{"compound": "subsurface interstitial H under the Si/Ti-terminated Ti5Si3(0001) surface", "system": "2.1 H atoms/nm², most stable site 2.15 to 4.3 Å deep", "method": "BEEF-vdW on rescaled rev-vdW-DF2 geometries", "remark": "the same calculation in rev-vdW-DF2 missed its lab check on pure metals", "dissolution energy of hydrogen (reference: 0.5 H₂ gas, negative means exothermic) [eV]": -0.41, "energy with respect to surface-adsorbed H [eV]": 0.79}